Computed values

Calculations on Sc<sub>2</sub>PBi (space group P6<sub>3</sub>/mmc, No. 194) (P = 1.5 GPa) with r2SCAN+SOC yield an average volume per atom of 22.2 Å³ per atom.

With EAM (force field), we obtain for TiMo<sub>2</sub>Pt (space group P4<sub>2</sub>/mmc, No. 131) an average volume per atom of 16.4 Å³ per atom.